Crystal; System; Theory; Remark; Result
vacancy on the Si site near the SiO2-on-4H-SiC(11-20) interface; at a depth of 2.3 Å in the 4H-SiC from interface 1, site bound to 4 C; HSE06; "one site in one model; the defect moves or rebonds away from this site; a broken-symmetry spin state; this method missed its lab check"; "vertical 0-to--1 level measured from the valence band maximum of 4H-SiC 2.99 eV; reorganisation energy released in charge state -1 after vertical charge transition from 0 0.53 eV; vertical -1-to-0 level measured from the valence band maximum of 4H-SiC 1.91 eV; reorganisation energy released in charge state 0 after vertical charge transition from -1 0.54 eV; configuration coordinate displacement ΔQ for the 0/-1 transition 2.0 amu^½ Å"
interstitial C near the interface of Al2O3 on 4H-SiC(0001); 1.1 Å into the amorphous Al2O3 from interface 1, the Si face, (0001), of 4H-SiC against Al2O3, bonded to 1 Al + 2 O at charge +2, bonded to 3 Al + 1 O at charge -2; HSE06; "one site in one model; includes a wider rearrangement of the stack; this method missed its lab check; includes rebonding"; "vertical +1-to-+2 level measured from the valence band maximum of 4H-SiC -0.20 eV; reorganisation energy released in charge state +2 after vertical charge transition from +1 1.55 eV; configuration coordinate displacement ΔQ for the +2/+1 transition 9.7 amu^½ Å"